periodic (110) heterostructure of alternating BaTiO$_3$ and BaSnO$_3$ perovskite layers, 2 and 2 cation planes in turn, stress-free, space group Pma2, pseudocubic axes a ≤ b
functional: LDA
remark: the same calculation in PBEsol on the r2SCAN+rVV10 structure missed its lab check
a-axis high-frequency permittivity ε$_∞$: 5.33
b-axis optical permittivity: 5.33
high-frequency dielectric constant along c: 5.08

perovskite SrZrO3 with 1 Sc for Zr and 1 interstitial H in 8 formula units, lowest arrangement found, stress-free, space group P1, pseudocubic axes a ≤ b ≤ c
functional: PBEsol on r²SCAN+rVV10 geometries
remark: this method missed its lab check
a-axis high-frequency permittivity ε$_∞$: 4.62
b-axis optical permittivity: 4.62
high-frequency dielectric constant along c: 4.53

anatase TiO$_2$ co-doped with 1 Zn on Ti and 2 F on O sites per 16 formula units, lowest-energy configuration found, relaxed to zero stress, space group P-4m2, parent anatase axes with a ≤ b
functional: PBEsol
remark: the same calculation in PBEsol on the r2SCAN+rVV10 structure missed its lab check
a-axis high-frequency permittivity ε$_∞$: 6.34
b-axis optical permittivity: 6.34
high-frequency dielectric constant along c: 6.03

anatase TiO2 with 1 Pb for Ti and 2 interstitial H in 16 formula units, lowest arrangement found, stress-free, space group C2, the ideal anatase cell's axes a ≤ b
functional: LDA
remark: the same calculation in PBEsol on the r2SCAN+rVV10 structure missed its lab check
a-axis high-frequency permittivity ε$_∞$: 6.56
b-axis optical permittivity: 6.56
high-frequency dielectric constant along c: 6.14

CaO in the rock-salt structure with Zn occupying 8 of the 16 Ca sites in the cell, SQS, no configurational averaging, zero stress, space group: P1, pseudocubic axes: a ≤ b ≤ c
functional: LDA
remark: the same calculation in PBEsol on the r2SCAN+rVV10 structure missed its lab check
a-axis high-frequency permittivity ε$_∞$: 4.50
b-axis optical permittivity: 4.44
high-frequency dielectric constant along c: 4.43

SrO in the rock-salt structure with Be occupying 1 of the 16 Sr sites in the cell, R3m, stress-free, axes a$_{pc}$ ≤ b$_{pc}$ ≤ c$_{pc}$
functional: LDA
remark: the same calculation in PBEsol on the r2SCAN+rVV10 structure missed its lab check
a-axis high-frequency permittivity ε$_∞$: 3.81
b-axis optical permittivity: 3.81
high-frequency dielectric constant along c: 3.81

anatase-type TiO$_2$ containing 1 interstitial Li and 1 Ti-site La for every 16 formula units, lowest in energy of the arrangements tried, cell shape and volume relaxed, space group P1, parent anatase cell axes with a ≤ b
functional: LDA
remark: the same calculation in PBEsol on the r2SCAN+rVV10 structure missed its lab check
a-axis high-frequency permittivity ε$_∞$: 6.40
b-axis optical permittivity: 6.37
high-frequency dielectric constant along c: 5.84

a (110) superlattice of perovskite SrTiO3 and CaTiO3, 1 and 3 cation planes in turn, stress-free, space group Pcc2, pseudocubic axes a ≤ b
functional: LDA
remark: the same calculation in PBEsol on the r2SCAN+rVV10 structure missed its lab check
a-axis high-frequency permittivity ε$_∞$: 6.14
b-axis optical permittivity: 6.14
high-frequency dielectric constant along c: 5.84

(Zr, Li)-codoped rock-salt MgO (2 Zr and 4 Li replacing Mg, 16 formula units), most favorable arrangement found, cell and ions relaxed, space group C2/m, referred to pseudo-cubic axes a ≤ b ≤ c
functional: PBEsol
remark: the same calculation in PBEsol on the r2SCAN+rVV10 structure missed its lab check
a-axis high-frequency permittivity ε$_∞$: 3.54
b-axis optical permittivity: 3.51
high-frequency dielectric constant along c: 3.51

perovskite CaTiO3 with 1 Ga for Ti and 1 Ta for Ti in 8 formula units, lowest arrangement found, stress-free, space group P1, pseudocubic axes a ≤ b ≤ c
functional: PBEsol on r²SCAN+rVV10 geometries
remark: this method missed its lab check
a-axis high-frequency permittivity ε$_∞$: 5.75
b-axis optical permittivity: 5.82
high-frequency dielectric constant along c: 5.73

defective BaTiO$_3$ in the perovskite structure with 1 Ba vacancy and 1 Ti-site W per 8 f.u., most favorable arrangement found, cell and ions relaxed, space group R3m, referred to pseudo-cubic axes a ≤ b ≤ c
functional: PBEsol
remark: the same calculation in PBEsol on the r2SCAN+rVV10 structure missed its lab check
a-axis high-frequency permittivity ε$_∞$: 6.03
b-axis optical permittivity: 6.03
high-frequency dielectric constant along c: 6.03

(Sc, Li)-codoped rock-salt MgO (1 Sc and 1 Li replacing Mg, 16 formula units), most favorable arrangement found, cell and ions relaxed, space group I4/mmm, referred to pseudo-cubic axes a ≤ b ≤ c
functional: LDA
remark: the same calculation in PBEsol on the r2SCAN+rVV10 structure missed its lab check
a-axis high-frequency permittivity ε$_∞$: 3.25
b-axis optical permittivity: 3.25
high-frequency dielectric constant along c: 3.26